Computed values

We ran PBEsol ΔSCF on r²SCAN+rVV10 geometries on a C atom (in CH2O; bonded to 2 H and O, and to Co of the surface) of the adsorbed product of the step OMe* → H2C=O* + H* (earlier: OMe is adsorbed alone) on pristine Co(0001) (at a coverage of 1.19/nm²) (remark: the product may have lower forms) and found that its C 1s binding energy (referenced to the Fermi level, calibrated to one measured line) is 284.69 eV. We ran rev-vdW-DF2 on AlH3(N(CH3)3) adsorbed on Al-terminated γ-TiAl(110) precovered with 8.8 CH3 per nm² (periodic surface cell of 1.37 square nanometres) (remark: the surface itself rearranges; the layer rearranges into a lower form than its reference; it may split as it lands; the search may have missed a lower arrangement of the layer; may include a further rebuilding of the surface; the layer is metastable) and found that its shortest Al-Al bond length at the adsorbate/surface interface is 2.67 angstrom, its shortest adsorbate-to-substrate Al–Ti bond distance is 2.82 angstrom, its shortest adsorbate-to-substrate H–Al bond distance is 1.73 angstrom, its Al–N bond length in the adsorbate is 2.11 angstrom, its largest C-N bond length inside the adsorbate is 1.49 angstrom and its largest Al-H bond length inside the adsorbate is 1.85 angstrom. When a surface O atom (bonded to 3 Al; 3.2 Å below the adsorbate-free surface's top heavy atom) beside reacted MeOH (split into CH3O (on Al) and H (on O)) on bare a-Al2O3 (at a coverage of 0.90/nm²) is calculated with HSE06 ΔSCF on r²SCAN+rVV10 geometries (remark: one small patch, and a learned potential made the glass; other products may be lower), the BE(O 1s) relative to E_vac of the surface prior to adsorption (single-line experimental calibration) is 537.02 eV and the E_B(O 1s) − E_B(substrate O 1s) is 0.19 eV. When HfO2 (polar orthorhombic, Pca2_1) co-doped with Al on 6.25% and Gd on 6.25% of cation sites, with charge-compensating vacancies on 3.12% of the O sublattice (no applied stress, one SQS realization with cell contents Hf28Al2Gd2O62) is calculated with PBEsol (remark: not checked against measurements; the polar phase is strongly distorted; uncertain, as one strain is very soft), the bulk modulus (Voigt–Reuss–Hill average) is 147 GPa and the Hill average of the shear modulus, μ_H is 41 GPa. When the band of the bend of OH bonded to two Zn (one mode per cell) at the reacting site before the step O-H* + MoO2Cl2 → O-MoO2Cl* + HCl on a-InGaZnO4 with 6.9 surface OH sites per nm² (slab model with a cell area of 1.2 nm²) is calculated with PBEsol (remark: not checked against measurements; one small patch, and a learned potential made the glass; rough, from few k-points), the absolute IR intensity A per cell (E ∥ surface, both directions summed) is 140 km/mol. We ran r²SCAN on HSE06 geometries on a vacancy of O next to interstitial H in ZrSiO4 (space group I41/amd) (charge 0, spin 1/2, about Cs symmetry, nucleus: Zr with 7 O at 2.14 to 2.29 Å, with the most spin) (remark: hardly checked against measurements for such a metal; this charge is never the stable one; much of the isotropic part may be the PAW potential's error; the isotropic part is numerically unsure by about 3 MHz; the orbital term is left out, and may be large; the isotropic part lacks core polarization; in a test radical the isotropic part was over 25% off the all-electron value) and found that its isotropic hyperfine parameter a for zirconium-91 is 46.2 MHz. We ran RPBE ΔSCF on r²SCAN+rVV10 geometries on a Hf atom (bonded to 4 N, and to 2 Ir of the surface) of intact adsorbed Hf(NEtMe)4 on pristine Ir(111) (at a coverage of 0.63/nm²) (remark: not checked against measurements; less sure for a transition metal in a compound) and found that its core-level Hf 4f7/2 binding-energy shift (relative to Hf bonded to 4 N in gaseous Hf(NEtMe)4, after adding the adsorbate-free surface's work function) is 0.52 eV. When an N atom (in C8H24N4Ta; bonded to 2 C and Ta; accepting an H bond from O; one of 4 alike) of the adsorbed product of the step O-H* + Ta(NMe2)5 → O-Ta(NMe2)4* + HNMe2 on amorphous Ta2O5 surface with OH at an areal density of 4.7 nm⁻² (at a coverage of 0.79/nm²) is calculated with HSE06 ΔSCF on r²SCAN+rVV10 geometries (remark: its lab check passed, but had no case like this; one small patch, and a learned potential made the glass; the surface is metastable, as it has a lower form; the product may have lower forms), the BE(N 1s) relative to E_vac of the surface prior to adsorption (single-line experimental calibration) is 402.35 eV. We ran r²SCAN+rVV10 on ZrCp(NMe2)3 adsorbed on bare rutile SnO2(110) (coverage 0.78 per nm², intact) (remark: partly dissociated, with a bond stretched by over 18%) and found that its change in nonlocal dispersion energy on adsorption is -1.37 eV. When a vanadium substitutional on Mg in MgO (space group Fm-3m, #225) (ground-state structure at each charge state q) is calculated with HSE06 (remark: the supercell may bias an open shell's anisotropy; not checked against measurements), the thermodynamic transition level ε(+2/+1) relative to the valence band maximum at a hydrostatic volumetric strain of -1.5% is 1.788 eV, the thermodynamic transition level ε(+2/+1) relative to the valence band maximum at a hydrostatic volumetric strain of +1.5% is 1.832 eV, the thermodynamic transition level +2/+1 above the valence band edge for -2% biaxial strain on (001), in the most stable defect orientation is 1.726 eV, the thermodynamic transition level +2/+1 above the valence band edge for +2% biaxial strain on (001), in the most stable defect orientation is 1.851 eV, the CTL (+2/+1) from the valence band edge at -1% strain, [110] uniaxial loading, most favourable orientation is 1.770 eV and the CTL (+2/+1) from the valence band edge at +1% strain, [110] uniaxial loading, most favourable orientation is 1.779 eV. We ran PBEsol on HSE06 geometries on P on Si's site next to Sc on Si's site in 4H-SiC (space group P63mc) (4H polytype, charge +1, spin 1/2, on the quasi-cubic site of Si and the quasi-cubic site of Si, about C1 symmetry, nucleus: C with 4 Si at 1.87 to 1.90 Å, 2.81 Å from the atom with the most spin) and found that its ¹³C Fermi contact term a is 6.45 MHz, its anisotropic ¹³C HFC A_aniso (A∥ = A_iso + 2A_aniso) is 6.57 MHz and its local spin population from Voronoi analysis is 0.060 electrons. We ran RPBE-D3//r²SCAN+rVV10 on MoCl5 on anatase TiO2(101) with a fluorinated surface of 5.2 terminal F and 5.2 bridging F per nm² (undissociated, 0.86 molecules/nm²) (remark: not checked against measurements; the gap nearly closes, so it's sensitive to the cell and method) and found that its energy of adsorption, negative when adsorption is favorable is -0.56 eV. We ran r2SCAN on an O atom (bonded to 4 Ga at 1.86 to 2.21 Å) in amorphous oxide of In and Ga in the atomic ratio 1:2 (defect-free, melt-quenched sample 8) (remark: such values missed their lab check; a learned potential made the glass) and found that its NQCC C_Q for ¹⁷O is 2.71 MHz and its asymmetry parameter η of the electric field gradient tensor is 0.77. When a defect pair of a substitutional Sb impurity and a Si interstitial in diamond cubic Si (space group Fd-3m, #227) (net magnetization 0 μB (q = +3), 1 μB (q = +2), metastable geometry for q = +2) is calculated with DD-r²SCAN (remark: the pair isn't bound at some charges; such values missed their lab check), the Franck–Condon relaxation energy in charge state +3 after a vertical transition from charge state +2 is 0.36 eV, the electron–phonon coupling strength (Huang–Rhys factor) in charge state +3, from the geometry of charge state +2 is 18, the effective phonon energy at charge +3, +3/+2 configuration coordinate is 20 meV, the Franck–Condon relaxation energy in charge state +2 after a vertical transition from charge state +3 is 0.23 eV, the electron–phonon coupling strength (Huang–Rhys factor) in charge state +2, from the geometry of charge state +3 is 12 and the effective phonon energy at charge +2, +3/+2 configuration coordinate is 20 meV. When an O atom (bonded to 3 In; 3.43 Å from the defect) at an O vacancy holding one H (charge +1; as H on metal; the missing O was bonded to 3 In; nearest metals In at 2.1 Å, In at 2.3 Å, In at 2.4 Å, Zn at 3.1 Å and In at 3.8 Å) in amorphous oxide of In and Zn in the atomic ratio 5:1 is calculated with r2SCAN (remark: not checked against measurements; a learned potential made the glass; without the cell's charged background, about 0.2 eV higher per unit of positive charge; with the core hole its sign may differ), the initial-state contribution to the O 1s binding energy shift from the average over O atoms in the defect-free film is 0.18 eV and the O 1s BE shift (initial state only, same atom, defective minus pristine) is 0.00 eV. We ran HSE06-D3(BJ)//r²SCAN+rVV10 with a ωB97M-V cluster correction on the etch step (*N)2Si(OH)2 + H2O(g) + H2O(g) → (*N)Si(OH)3 + *NH + H2O(g) (H2O breaking the Si-N back bond, with a second H2O as the proton's relay; once the site has reacted with 1 H2O; the site also has a dative bond to *NH2) on (0001) surface of β-Si3N4 terminated by NH2 (6.0 nm⁻²) and NH (6.0 nm⁻²) (lateral cell size: 1.50 nm²) (remark: r2SCAN+rVV10 missed its lab check on barriers; a higher saddle may lie on the way; a lower path may exist; includes the relief of any strain from the step before; other bonds change too) and found that its reaction barrier with an intermediate as the reference is 2.15 eV, its ΔE_TS vs. isolated reactants is 1.04 eV and its reverse barrier from the adsorbed products is 2.79 eV. When gaseous Cr(CO)4(N2) (name: tetracarbonyl(dinitrogen)chromium) is calculated with ωB97M-V without VV10//ωB97X-D3(BJ), the magnitude of the dipole moment is 3.18 D. We ran rev-vdW-DF2 on Al(CH3)3* + NiCl2* -> Al(CH3)3Cl* + NiCl* on Al-terminated Ni2Al3 (10-11) (remark: this method puts whole depositions too far uphill) and found that its surface reaction energy ΔE, each adsorbate in its own cell is 0.07 eV. When CH2 adsorbed on Mo(110) already carrying 8.9 Cl adatoms per square nanometre (periodic surface cell of 1.12 square nanometres) is calculated with rev-vdW-DF2 (remark: the layer rearranges into a higher form than its reference, and a lower one may exist), the net Bader charge of the adsorbate is -0.74 e, the ΔΦ (after minus before adsorption) is -0.16 eV and the highest-frequency harmonic mode of the adsorbate is 2959 1/cm. We ran rev-vdW-DF2 on the band of the symmetric Hf-N stretch of N bonded to two C and Hf (mixed with the rock of CH3 bonded to N; symmetric N-C stretch of CH3 bonded to N; one mode per cell) at the reacting site after the step Mg-O-H* + Hf(NMe2)4 → Mg-O-Hf(NMe2)3* + HNMe2 (earlier: MgCp2 binds at O-H and loses Cp as CpH, then H2O replaces the grafted group's Cp with OH, releasing CpH) on α-cristobalite SiO2(101) surface with 4.9 single silanol groups per nm² (slab model with a cell area of 1.6 nm²) (remark: not checked against measurements; the product may have lower forms) and found that its I_IR per cell (E ⊥ surface) is 10 km/mol. We ran r2SCAN on S diffusion along the coincidence interface of Ru(0001) with Si-terminated 3C-SiC(111) (commensurate 4:3 interface supercell, rotated 30°, SiC strained 1.4%/1.4%) (remark: this method missed its lab check; an idealized interface) and found that its activation energy for migration of the S–vacancy pair on Ru sites along [2-1-10] is 1.56 eV, its activation energy for migration of the S–vacancy pair on Ru sites along [01-10] is 1.56 eV, its migration energy of the S interstitial or interstitialcy along [2-1-10] is 0.81 eV and its migration energy of the S interstitial or interstitialcy along [01-10] is 0.81 eV. We ran r²SCAN molecular dynamics on the recoil ejection of WCl from the surface of (110) surface of tungsten, initially bare, with 3.5 chlorine atoms added per square nanometer (kick along the outward normal to the group WCl as a whole with ligands that it shared with its neighbours, which has 10 W-W and 2 Cl-W bonds to the surface and whose W lies 1.91 Å below the highest atom, 0.85 nm² cell at 0 K) (remark: not checked against measurements) and found that its kinetic energy left in the outward centre-of-mass motion of WCl once free of the surface, estimated for a recoil of 12.74 eV is 0.65 eV and its kinetic energy left in the outward centre-of-mass motion of WCl once free of the surface, estimated for a recoil of 15.52 eV is 3.59 eV. When a Zn atom (neighbours O at 1.92, 1.95 and 2.08 Å; H at 1.62 Å; nearest metal In at 2.83 Å; 1.62 Å from the defect) at an O vacancy holding one H (charge -1; as H on metal; the missing O was bonded to 3 In and 1 Zn; nearest metals In at 1.8 Å, In at 2.2 Å, Zn at 2.2 Å, In at 2.3 Å and Zn at 3.7 Å) in amorphous phase of In-Ga-Zn-O with 2:1:2 cation stoichiometry is calculated with r2SCAN (remark: not checked against measurements; a learned potential made the glass; it may ionize in a larger cell; metals trap two of the electrons, and in HSE06 such forms are almost never as stable as charge +1; without the cell's charged background, about 0.2 eV higher per unit of positive charge; with the core hole its sign may differ), the initial-state contribution to the Zn 1s binding energy shift from the average over Zn atoms in the defect-free film is 0.70 eV and the Zn 1s BE shift (initial state only, same atom, defective minus pristine) is 0.53 eV. When a defect pair of an Y substitutional on Ge and an interstitial H atom in hexagonal GeO2 (charge state 0) is calculated with r2SCAN, the average partial charge from Bader analysis of 2 germanium atoms 4.1 Å away from the defect center is 2.51 e, the Ge Bader charge (one atom, 4.2 Å from the defect center) is 2.48 e and the O Bader charge (one atom, 4.2 Å from the defect center) is -1.27 e. We ran HSE06 on an O atom (bonded to 1 Si at 1.64 Å and 2 Ga at 1.95 to 2.10 Å; 2.1 Å from the defect's centre; 0.6 Å into the amorphous SiO2 from the interface at the metal face (0001) of Al0.25Ga0.75N) at a Ga dangling bond (backed by three N) (charge +1; 0.7 Å into the Al0.25Ga0.75N from the interface at the metal face (0001) of Al0.25Ga0.75N) in a stack of SiO2/Al0.25Ga0.75N system (polar Al0.25Ga0.75N orientations) (remark: one small model of the interface) and found that its ground-state O partial charge from intrinsic atomic orbitals is -0.81 e. We ran binary-encounter-Bethe (BEB) theory on G0W0 levels//ωB97X-D3(BJ) on gaseous CoCl2(tmeda) (name: dichloro(tetramethylethylenediamine)cobalt) (remark: not checked against measurements) and found that its rate coefficient for ionization by electron impact (Maxwell–Boltzmann distribution, k_BT_e = 2 eV) is 8.2e-16 m³/s, its rate coefficient for ionization by electron impact (Maxwell–Boltzmann distribution, k_BT_e = 3 eV) is 6.4e-15 m³/s, its rate coefficient for ionization by electron impact (Maxwell–Boltzmann distribution, k_BT_e = 5 eV) is 4.1e-14 m³/s and its rate coefficient for ionization by electron impact (Maxwell–Boltzmann distribution, k_BT_e = 10 eV) is 2.1e-13 m³/s. We ran HSE06 on a defect pair of a F substitutional on O and a missing Sc atom in cubic Sc2O3 (ground-state structure at each charge state q) (remark: not checked against measurements) and found that its lowest principal elastic dipole moment at charge -2 and E_F = E_v (positive sign: defect expands the lattice) is 5.5 eV, its intermediate principal double-force moment of the defect (elastic dipole, positive = expansive), charge -2, Fermi level at the top of the valence band is 7.7 eV and its largest principal elastic dipole component, q = -2, Fermi level referenced to and set at the VBM (positive sign for lattice dilation) is 13.9 eV. We ran PBEsol ΔSCF on r²SCAN+rVV10 geometries on a surface Hf atom (bonded to 6 O, and to F of the adsorbate; 1.2 Å below the adsorbate-free surface's top heavy atom) beside intact adsorbed BF3 on hydroxylated monoclinic HfO2 (001) facet with 7.6 μ-OH groups per nm² (at a coverage of 0.95/nm²) (remark: its lab check passed, but had no case like this; less sure for a transition metal in a compound) and found that its E_B(Hf 4f7/2) − E_B(substrate Hf 4f7/2) is 0.44 eV. We ran optB88-vdW//rev-vdW-DF2 on atomic Cl adsorbed on Al-terminated D023-ZrAl3(110) (remark: the same calculation in rev-vdW-DF2 missed its lab check) and found that its E_ad (negative = bound) is -4.09 eV and its formation energy relative to HCl(g) and H2(g) is -1.89 eV. When the third transition state in the aqueous cleavage of the Si-B bond of SiF3-BH3⁻ (a cluster model of boron-doped silicon) by OH⁻ (3 further explicit waters, etchant at 1 mol/L, associative path; at this point: H transfer) is calculated with ωB97M-V/SMD//B3LYP-D4 (remark: continuum solvation is poor at so high a charge), the Wiberg bond order (WBO) of the silicon–boron bond to the leaving group is 0.30, the charge of the central Si in Knizia's intrinsic atomic orbital scheme is 1.93 e and the IAO charge on the leaving B is -0.38 e. When Ni(CH2CHCH2)Cp adsorbed on Al/Ni-terminated NiAl(110) precovered with 5.3 CH3 per nm² (periodic surface cell of 0.94 square nanometres) is calculated with rev-vdW-DF2, the net Bader charge of the adsorbate is -0.04 e, the ΔΦ (after minus before adsorption) is -0.28 eV and the highest-frequency harmonic mode of the adsorbate is 3153 1/cm. When a defect pair of a Ca substitutional on Al and an O substitutional on N in wurtzite AlN (space group P6_3mc, #186) (charge +1, spin 1/2, about C1 symmetry, nucleus: N with 3 Al at 1.90 to 1.94 Å and 1 Ca at 2.22 Å, with the most spin) is calculated with HSE06, the ¹⁴N Fermi contact hyperfine constant is 23.3 MHz, the dipolar hyperfine coupling T of ¹⁴N (A∥ = A_iso + 2T) is 35.8 MHz, the quadrupolar coupling constant C_Q for nitrogen-14 is 5.25 MHz, the η_Q is 0.03, the local spin population from Voronoi analysis is 0.756 electrons and the s contribution to the site's PAW-sphere spin magnetisation is 0.018 electrons.